DFT results

| compound | symmetry | case | theory | remark | ⁶¹Ni quadrupole coupling constant [MHz] |
|---|---|---|---|---|---|
| rutile tin dioxide | #136 | substitutional nickel impurity at the tin site ($\mathrm{Ni_{Sn}}$), charge +1, spin 1/2, about C2v symmetry, nucleus: Ni with 6 O at 1.85 to 1.93 Å, part of the defect, 1.93 Å from the atom with the most spin | DD-PBE0 on HSE06 geometries | not checked against measurements | -10.1 |